Simulation summary

formula  space group  system  theory  remark  isotropic hyperfine parameter a for zirconium-91 [MHz]
m-zirconium dioxide  -  (C(O) + C(O)) complex, charge +1, spin 1/2, on the O site with 3 Zr at a mean 2.09 Å and the O site with 3 Zr at a mean 2.09 Å, about C1 symmetry, nucleus: Zr with 6 O at 2.06 to 2.22 Å and 1 C at 2.38 Å, 2.38 Å from the atom with the most spin  r2SCAN on HSE06 geometries  hardly checked against measurements for such a metal; much of the isotropic part may be the PAW potential's error; the isotropic part is numerically unsure by about 3 MHz; the orbital term is left out, and may be large; the isotropic part lacks core polarization; in a test radical the isotropic part was over 25% off the all-electron value  13.9
ordered Hf0.5Zr0.5O2  Pc, No. 7  (La(Hf) + Ti(Hf)) complex, polar orthorhombic phase, Hf and Zr in alternate (001) planes, charge 0, spin 1/2, about C1 symmetry, nucleus: Zr with 7 O at 2.03 to 2.29 Å, 2.26 Å from the atom with the most spin  PBEsol on HSE06 geometries  hardly checked against measurements for such a metal; a lower, rearranged state exists; the isotropic part is numerically unsure by about 3 MHz; the isotropic part lacks core polarization  5.46